According to r2SCAN, CaCl2 (Fm-3m) has an a of 6.702 angstrom, a density of 2.449 g/cm^3, a ⟨d_NN⟩ of 2.902 angstrom and a separation of the closest pair of atoms of 2.902 angstrom. Experimentally, CaCl2 (Pnnm) has a density of 2.15 g/cm³ (given as specific gravity).